Computed values

formula, space group, functional, elastic constant C44 [GPa], Poisson's ratio (Hill average), longitudinal speed of sound in a polycrystal [km/s], transverse speed of sound in a polycrystal [km/s], elastic Debye temperature [K]
AuZn₃, Pm3̄m, PW91, 40.43, 0.368, 4.154, 1.897, 258.9